orthorhombic MnNi2 (Cmmm, #65)
functional: DFT (r2SCAN)
remark: the magnetic order is undecided
magnetic moment: 1.62 μB/atom

orthorhombic Br4Li2Mg (Cmmm, #65)
functional: r2SCAN+rVV10
magnetic moment: 0.00 μB/atom

hexagonal MnNbSi (P-62m, #189)
functional: r2SCAN+rVV10
magnetic moment: 0.00 μB/atom

AgIn2Te3I (P1)
functional: r2SCAN+rVV10
magnetic moment: 0.00 μB/atom

orthorhombic Dy3Fe6Ge5 (Immm, #71)
functional: DFT (r2SCAN)
remark: 4f moments left out
magnetic moment: 0.00 μB/atom

orthorhombic Cu2NaO2 (Pnma, #62)
functional: DFT (r2SCAN)
magnetic moment: 0.00 μB/atom

orthorhombic As2S5 (Fdd2, #43)
functional: DFT (r2SCAN)
magnetic moment: 0.00 μB/atom

Ir2O3 (R-3c)
functional: DFT (r2SCAN)
magnetic moment: 0.00 μB/atom

tetragonal Ga3Hf5 (I4/mcm, #140)
functional: DFT (r2SCAN)
magnetic moment: 0.36 μB/atom

kyanite (Al2O5Si) (P-1, #2)
functional: DFT (r2SCAN)
magnetic moment: 0.00 μB/atom

rhombohedral Cu12Ni5Sr2 (R-3m, #166)
functional: DFT (r2SCAN)
magnetic moment: 0.05 μB/atom

trigonal BaInSb (P3m1, #156)
functional: r2SCAN+rVV10
magnetic moment: 0.00 μB/atom

monoclinic C3Ta2V2 (C2/m, #12)
functional: DFT (r2SCAN)
magnetic moment: 0.00 μB/atom

trigonal SeSi3Te2 (P-3m1, #164)
functional: r2SCAN+rVV10
magnetic moment: 0.00 μB/atom

tetragonal ordered HgGe0.5Si0.5As2 (I-4, #82)
functional: r2SCAN+rVV10
magnetic moment: 0.00 μB/atom

tetragonal ordered In0.2Al0.8Sb (I-4, #82)
functional: r2SCAN+rVV10
magnetic moment: 0.00 μB/atom

Sr2(CN2)Cl2 (C2/m)
functional: r2SCAN+rVV10
magnetic moment: 0.00 μB/atom

RbAlF4 (P4/mbm)
functional: DFT (r2SCAN)
magnetic moment: 0.00 μB/atom

hexagonal HgLaRh (P-62m, #189)
functional: DFT (r2SCAN)
magnetic moment: 0.00 μB/atom

LiNi2O4 (Imma)
functional: r2SCAN+U
magnetic moment: 0.14 μB/atom

Ti6InBi (Amm2)
functional: DFT (PBEsol)
magnetic moment: 0.00 μB/atom

hexagonal As2MnSc6 (P-62m, #189)
functional: DFT (r2SCAN)
magnetic moment: 0.17 μB/atom

TlHgSbTe3 (Cmc21)
functional: r2SCAN+rVV10
magnetic moment: 0.00 μB/atom

monoclinic ordered CdPbSb1.5P0.5 (C2, #5)
functional: r2SCAN+rVV10
magnetic moment: 0.00 μB/atom